DFT results

[DFT (LDA)] monoclinic TaSn₃Se₈ in No. 10: density of states within about 0.4 eV of the Fermi energy = 0.266 states/eV per atom
[DFT-r2SCAN] hexagonal Ba₂Cu₂BiAs in No. 187, at 1 GPa: density of states within about 0.4 eV of the Fermi energy = 0.171 states/eV per atom
[DFT-r2SCAN] orthorhombic CdSn₂Se₂Te in No. 36, on the lattice of PbSn2Se2Te: density of states within about 0.4 eV of the Fermi energy = 0.177 states/eV per atom
[DFT-PBEsol] W2Mo2CrC5 in Pm, Amm2 order with 0% unlike pairs: density of states within about 0.4 eV of the Fermi energy = 0.230 states/eV per atom, relative energy taking the Amm2 atomic ordering with 25% unlike-species pairs as zero = 0.805 meV per atom
[mBEEF] trigonal Pt₃ZrTeSe₇ in No. 156, at 1.5 GPa: density of states within about 0.4 eV of the Fermi energy = 0.255 states/eV per atom
[SOGGA11] Fe2Pd12ZnHg in I4/mmm, spins alternating (101) planes: density of states within about 0.4 eV of the Fermi energy = 1.018 states/eV per atom, largest atomic spin magnetic moment = 3.218 μB
[DFT-r2SCAN] rhombohedral B₇N₅P₂ in No. 160, -1.5% biaxial strain in the (11-20) plane: density of states within about 0.4 eV of the Fermi energy = 0.044 states/eV per atom, total energy per atom referenced to zero strain = 8.115 meV per atom, half-trace of the in-plane stress tensor (compression negative) = -11.72 GPa
[DFT-r2SCAN] triclinic Fe₈Pt₆CoPd in No. 2, at 15 GPa: density of states within about 0.4 eV of the Fermi energy = 0.502 states/eV per atom, spin polarization P close to the Fermi level = -51.54 %, largest atomic spin magnetic moment = 3.254 μB
[DFT-HSE06] triclinic Sn₂GeTeSe₃ in No. 1, P1 order with 42% unlike pairs: density of states within about 0.4 eV of the Fermi energy = 0.287 states/eV per atom
[rVV10] triclinic C₂₀H₁₂N₄NiS₈ in No. 2, at 1 GPa: density of states within about 0.4 eV of the Fermi energy = 0.102 states/eV per atom, spin polarization P close to the Fermi level = -5.67 %, largest atomic spin magnetic moment = 0.232 μB
[DFT (LDA)] tetragonal HfPd₉Ga₂ in No. 123, on the lattice of HfPd9Sn2: density of states within about 0.4 eV of the Fermi energy = 0.637 states/eV per atom
[DFT-r2SCAN] monoclinic Hf₄Zn₂In₅ in No. 10: density of states within about 0.4 eV of the Fermi energy = 0.352 states/eV per atom